Calculated properties

Co6Al5Si (Cmmm) | GGA-PBEsol | bulk modulus B_0 199 GPa